CSi2Ge in Pmn21 by WC (remark: doubtful: it includes the strain energy of another functional's geometry) => alloy formation enthalpy from the Pmmn parent compounds CSi$_3$ and CGe$_3$ 10.69 meV atom⁻¹
Ag2SiS3 in Cmc21 by r²SCAN => E$_{form}$ -0.47 eV atom⁻¹
Hg5ZnSeTe5 in P1, neutral Hg vacancy (site 2 of 5), 36-atom cell, from the pure elements by PET-OMat-S (machine-learned potential) => ΔE$_f$ 1.15 eV
La$_2$GaAl$_5$(010) surface in Amm2, no. 38, 16.5 Å film by rev-vdW-DF2 (remark: doubtful) => electronic density of states near the Fermi level (within about 0.2 eV) 0.505 states/eV per atom
Zr$_2$MnZn in P4/mmm, no. 123 by HSE => electronic density of states near the Fermi level (within about 0.4 eV) 0.566 states/eV per atom
Ta$_2$NbW$_3$Mo$_6$ in Immm, no. 71 by PET-OMat-S (machine-learned potential) => Voigt–Reuss–Hill shear modulus 103.9 GPa, polycrystalline Young's modulus (Hill) 273.5 GPa, Poisson's ratio ν$_H$ in the Hill approximation 0.316, longitudinal sound velocity v$_l$ (polycrystalline) 5.379 km/s, aggregate shear-wave velocity V$_S$ 2.788 km/s, Debye temperature from elastic constants 365.8 K
Zr$_4$CoPt(100) surface in I422, no. 97, 13.0 Å film by GGA-PBEsol => surface energy γ 2.01 J m-2
V$_6$Ni$_7$ in R-3m, no. 166, neutral vanadium vacancy (14-fold site), 52-atom cell, Ni-rich by MACE-MPA-0 (machine-learned potential) => ΔE$_f$ 1.95 eV